Simulation summary

Calculations on the gas-phase reaction Li(NEt2) → Li(NHEt) + C2H4 with PBE0-D3(BJ) (remark: not checked against measurements) yield a heat of reaction at 298 K (ΔH, negative if exothermic) of 100.9 kJ mol⁻¹ and a reaction entropy ΔS_r (298 K, 1 bar) of 164 J/(mol K).
Calculations on an inhibitor layer of acetylacetone (enol) (bound by Hacac → C5H7O2* + H*) on a-WO3 surface (4.1 OH nm⁻²) representing the native oxide of tungsten (lateral cell area: 1.46 nm²) with ωB97M-V//r2SCAN+rVV10 (remark: r2SCAN+rVV10 missed its lab check on layers' densities and losses; one more molecule would fit; one patch of a glass that a learned potential made; this layer may not form) yield a stepwise reaction energy per added molecule for a coverage increase from 0 to 0.7 molecules/nm² of -1.26 eV and a stepwise reaction energy per added molecule for a coverage increase from 0.7 to 1.4 molecules/nm² of -0.08 eV.
With transition-state theory on HSE06-D3(BJ)//r2SCAN+rVV10, we obtain for the reaction O-H* + Hf(NEtMe)4 → O-Hf(NEtMe)3* + HNEtMe (Hf(NEtMe)4 = tetrakis(ethylmethylamido)hafnium) at a full inhibitor layer of bis(dimethylamino)dimethylsilane (bound by SiMe2(NMe2)2 + H* → SiC4H12N* + C2H7N; 1.7 per nm²), less one molecule per cell, on amorphous HfO2 with 6.7 OH/nm² (lateral cell area 1.19 nm², under 10 Pa of gas) (remark: not checked against measurements; crowded by its periodic images; one patch of a glass that a learned potential made; other bonds change too; with estimated vibrations) an Arrhenius activation energy E_a with the adsorbed state as initial state, T = 250 °C of 0.06 eV and a lg(k/s⁻¹) for the reaction starting from the adsorbed state, 250 °C of 8.8.
Calculations on vacancy-mediated N diffusion on the C sublattice in 3C-SiC (path: the lowest for long-range travel, charge +2) with r2SCAN meta-GGA (remark: the pair may not be bound; not checked against measurements) yield a migration energy barrier of 4.51 eV.
Calculations on Mo on Al's site in alpha-Al2O3 [R-3c] (neutral, 3 unpaired electrons, 1e20 defects/cm³) with r2SCAN + T-matrix and Boltzmann transport (remark: this method missed its lab check; leaves out scattering by the defect's spin or reorientation) yield a defect contribution to the mean phonon scattering rate at 2 THz of 0.86 ns⁻¹, a defect contribution to the mean phonon scattering rate at 3 THz of 5.5 ns⁻¹, a defect contribution to the mean phonon scattering rate at 4 THz of 28 ns⁻¹, a defect contribution to the mean phonon scattering rate at 6 THz of 220 ns⁻¹, a defect contribution to the mean phonon scattering rate at 8 THz of 120 ns⁻¹ and a defect contribution to the mean phonon scattering rate at 12 THz of 120 ns⁻¹.
With r2SCAN meta-GGA, we obtain for an extra Pd atom in amorphous Ta2N (relaxed from the largest voids, mean over sites) (remark: a learned potential made the glass) a Q_B(Pd) at the TS of the lowest-E_a hop of -1.18 e, a volume enclosed by the zero-flux surfaces around Pd at the lowest-barrier hop's saddle point of 20.3 Å3, a local magnetic moment of Pd at the transition state of the lowest-barrier jump of 0.0 Bohr magnetons and a shortest interatomic distance to Pd at the saddle point of the minimum-barrier jump of 2.40 Å.
Calculations on a pair of neutral Y and Pd atoms in vacuum (lowest electronic state found, head-on collision, vs. center-of-mass energy) with scalar-relativistic MP2 (remark: not checked against measurements) yield a distance of closest approach at 1 eV of 1.750 Å, a distance of closest approach at 3 eV of 1.687 Å, a distance of closest approach at 10 eV of 1.552 Å, a distance of closest approach at 30 eV of 1.370 Å, a distance of closest approach at 100 eV of 1.131 Å and a distance of closest approach at 300 eV of 0.910 Å.
Calculations on an O atom (neighbours Ga at 1.84 Å (which has 5 O), Ga at 2.09 Å (4 O), Ga at 2.21 Å (6 O), In at 2.27 Å (5 O); 2.27 Å from the defect) at an O vacancy (charge +1; the missing O was bonded to 3 Ga; nearest metals Ga at 1.8 Å, Ga at 2.0 Å, Ga at 2.2 Å, Ga at 3.1 Å and Zn at 3.1 Å) in non-crystalline In–Ga–Zn oxide with [In]:[Ga]:[Zn] = 1:4:1 with r2SCAN meta-GGA (remark: a learned potential made the glass; it may ionize in a larger cell; this form is never the stable one in HSE06) yield a s-projected atomic spin population (PAW sphere) of 0.010 electrons and a p spin population ρ_p inside the atom's PAW sphere of 0.058 electrons.
Calculations on an O atom (bonded to 1 Ga and 2 Zn; 3.85 Å from the defect) at interstitial H (charge -1; as a hydroxyl; nearest metals Zn at 2.4 Å, Zn at 2.4 Å, Ga at 2.6 Å, In at 2.9 Å and In at 3.5 Å) in a-InGaZnO4 at a low density of 5.24 g/cm³ with r2SCAN meta-GGA (remark: not checked against measurements; a learned potential made the glass; it may ionize in a larger cell; metals trap two of the electrons, and in HSE06 such forms are almost never as stable as charge +1; without the cell's charged background, about 0.2 eV higher per unit of positive charge; with the core hole its sign may differ) yield an initial-state O 1s core-level binding energy shift relative to the O average in the defect-free film of 0.20 eV and an initial-state oxygen 1s core-electron binding energy minus that of the same atom without the defect of 0.14 eV.
Calculations on As(O)H⁻ formation by electron attachment to gas-phase As(O)H2 with loss of a neutral hydrogen atom with r2SCAN-D4//ωB97X-D3(BJ) (remark: not checked against measurements) yield an E_th (thermochemical, 0 K) of 0.37 eV.
With CCSD(T)//ωB97X-D3(BJ), we obtain for the gas-phase dissociation RuFCl3 → RuFCl2 + Cl (remark: not checked against measurements; some of this molecule's thresholds have a large triples correction; a ground state's spin is unsure) a BDE at 0 K of 2.25 eV.
With transition-state theory with Eckart tunneling on ωB97M-V//ωB97X-D3(BJ), we obtain for the protolytic ligand substitution of TiI4(g) with (CH3)3CNH2(g) that produces Ti((CH3)3CNH)I3(g) and releases HI(g) (remark: this method missed its lab check on rates) a log10(k_∞/cm³ molecule⁻¹ s⁻¹) at 100 °C of -21.1, a log10(k_∞/cm³ molecule⁻¹ s⁻¹) at 200 °C of -19.8, a log10(k_∞/cm³ molecule⁻¹ s⁻¹) at 300 °C of -19.0 and a log10(k_∞/cm³ molecule⁻¹ s⁻¹) at 400 °C of -18.3.
With ωB97M-V//ωB97X-D3(BJ), we obtain for Br⁻ formation from gaseous CrBr3 by electron-induced ion-pair dissociation, leaving CrBr2⁺ (remark: not checked against measurements) an E_th (thermochemical, 0 K) of 8.40 eV.
With HSE06-D3(BJ)//r2SCAN+rVV10, we obtain for the reaction NH2* + benzotriazole → C6H4N3* + NH3 on a-Si3N4 with 4.3 NH2/nm² and 4.3 NH/nm² (lateral cell area: 1.16 nm²) (remark: r2SCAN+rVV10 missed its lab check on barriers; its edge-sharing tetrahedra may be unusually reactive; one patch of a glass that a learned potential made; the saddle may be that of another motion; the slab has a lower form) a reaction barrier from the adsorbed state of 1.26 eV and a transition-state energy referenced to the reactants at infinite separation of 0.09 eV.
With ωB97X-D3(BJ), we obtain for gaseous CaH (name: calcium monohydride) a zero-point energy correction of 0.082 eV and an ω_harm of 1324 1/cm.
Calculations on Na on Ga's site in beta-Ga2O3 [C2/m] (in its lowest form at each charge) with HSEsol (remark: not checked against measurements) yield a relaxation volume (charge state -1, electron reservoir at the VBM) of 8.5 Å3 and a relaxation volume ΔV_rel of the -1 charge state, Fermi energy at the conduction band edge of 1.4 Å3.
Calculations on dissociation of adsorbed SiI2CH2CHCH2 into adsorbed SiICH2CHCH2 and an adsorbed I atom on Si-terminated MnP-type RhSi(011) (axes b < a < c) with optB88-vdW//rev-vdW-DF2 (remark: the same calculation in rev-vdW-DF2 missed its lab check; no saddle, as the path falls straight to the products) yield a ΔE_max of the proposed path vs. adsorbed reactant of 0.19 eV.
Calculations on B(i) in zincblende Si0.5Ge0.5 (an ordered alloy, charge +1, C3v symmetry, atom: the defect's B, with 1 Si and 4 Ge as neighbours) with r2SCAN meta-GGA (remark: the structure may be metastable in r2SCAN; further local modes may be missing) yield a largest principal self-force constant with all other atoms frozen of 17.4 eV/Å², a middle eigenvalue of the on-site force-constant matrix with all other atoms held fixed of 5.21 eV/Å² and a self-force constant along the softest principal axis with the rest of the lattice frozen of 5.19 eV/Å².
With r2SCAN with HSE06 band edges, we obtain for Ta(Al) in zincblende AlP (growth conditions chosen to minimise the dopant's formation energy, chemical potentials of -1.85 eV (Ta) and -1.29 eV (Al) referenced to the elements) (remark: not checked against measurements) a formation energy at the VBM for charge state +2 of 0.95 eV, a formation energy at the VBM for charge state +1 of 1.75 eV, a formation energy at the VBM for charge state 0 of 3.13 eV, a formation energy at the VBM for charge state -1 of 5.72 eV and a defect formation energy at mid-gap of 2.89 eV.
Calculations on the reaction Ti(N(CH3)2)2Cl* → Ti(N(CH3)2)Cl* + N(CH3)2* on Si-terminated C54-TiSi2(111) with RPBE//rev-vdW-DF2 (remark: this method puts whole depositions too far uphill) yield a reaction energy with each species adsorbed separately of -0.20 eV.
Calculations on randomly distributed N interstitials in Ru [P63/mmc, No. 194] (c = 12.0/100 per lattice site) with LDA on PBEsol geometries yield a DOS at E_F of 0.88 states/(eV atom).
Calculations on Pca2₁ Hf0.5Zr0.5O2 with 3.12% Mg on cation sites, compensated by vacancies on 1.56% of O sites (ε_biax = +3%, (111) film, one Zr16Hf15MgO63 SQS, monodomain, axes: 1 long, 3 along P (P = 0 in fluorite)) with DFT-LDA (remark: not checked against measurements) yield an elastic constant C11 of 290 GPa, an elastic constant C22 of 374 GPa, an elastic constant C33 of 380 GPa, an elastic constant C23 of 117 GPa, an elastic constant C13 of 85 GPa and an elastic constant C12 of 105 GPa.
With ωB97X-D3(BJ), we obtain for gaseous ZnMe(OAc)⁻ (doublet, anion of: (acetato)(methyl)zinc) (remark: the ion is at best metastable) a zinc–carbon distance (centre to ligand) of 2.034 Å, a length of the shortest bond between central Zn and ligand O of 2.249 Å, a longest Zn(center)–O(ligand) distance of 2.256 Å, an angle C-Zn-O of 111 ° and an oxygen–zinc–oxygen angle of 59 °.
With LAK ΔSCF on r2SCAN geometries, we obtain for a Zn atom (neighbours O at 1.96, 1.99 and 2.01 Å; H at 1.75 Å; nearest metal Zn at 3.23 Å; 1.75 Å from the defect) at an O vacancy holding one H (charge +1; as H on metal; the missing O was bonded to 1 In, 1 Ga and 2 Zn; nearest metals Zn at 1.9 Å, In at 2.0 Å, Ga at 2.9 Å, Zn at 3.5 Å and Zn at 3.6 Å) in non-crystalline In–Ga–Zn oxide with [In]:[Ga]:[Zn] = 5:1:6 (remark: not checked against measurements; a learned potential made the glass; includes a lasting rearrangement of the glass; without the cell's charged background, about 0.2 eV higher per unit of positive charge) a Zn 2p binding energy relative to the average for zinc in the defect-free film of 0.16 eV.